{"formula": "CH3Br/Mo(111) adsorption system", "xc": "rev-vdW-DF2", "remark": "this method missed its lab check on binding energies", "harmonic free energy of adsorption at 10 Pa (200 °C) [eV]": 0.32, "harmonic free energy of adsorption at 10 Pa (300 °C) [eV]": 0.53, "harmonic free energy of adsorption at 10 Pa (400 °C) [eV]": 0.74}
{"formula": "cyclic C(CH2CH3)CH2CH2CH2CH2CH adsorbed on the Ru(10-15) surface", "xc": "r²SCAN+rVV10//rev-vdW-DF2", "remark": "the same calculation in rev-vdW-DF2 missed its lab check on binding energies", "harmonic free energy of adsorption at 10 Pa (200 °C) [eV]": -1.23, "harmonic free energy of adsorption at 10 Pa (300 °C) [eV]": -0.94, "harmonic free energy of adsorption at 10 Pa (400 °C) [eV]": -0.65}